YTaPt6 (P4/mmm), interstitial Br by DFT (r2SCAN) → binding energy (BE) of one additional Br atom -7.45 eV, effective volume of one added bromine atom 34.6 Å³, total magnetic moment of the cell with one extra Br atom relative to the pristine cell 0.00 Bohr magnetons
yttrium hafnium boride (YHfB4) (#47) by DFT (r2SCAN) → magnetization M 0.00 μB/atom
CrTi3S8 (R-3m) by r2SCAN+rVV10 (remark: the magnetic order is undecided) → largest atomic magnetic moment 2.48 Bohr magnetons, net magnetization 0.00 T, unsigned degree of spin polarisation at EF 0.00 %, E(lowest non-FM order) − E(FM) -1 meV per magnetic atom
scandium gallium arsenide (Sc2GaAs) (#63) by DFT (r2SCAN) → magnetization M 0.00 μB/atom